Computed values

formula  space group  functional  remark  E<sub>mix</sub> (ref. Ga<sub>4</sub>TeSe<sub>2</sub>S and Al<sub>4</sub>TeSe<sub>2</sub>S, both Pm) [meV/atom]
AlGa<sub>3</sub>TeSe<sub>2</sub>S  Pm, No. 6  HISS+SOC  doubtful: it includes the strain energy of another functional's geometry  4.138
Al2Ga2TeSe2S  Pm  MS2  doubtful: it includes the strain energy of another functional's geometry  -20.14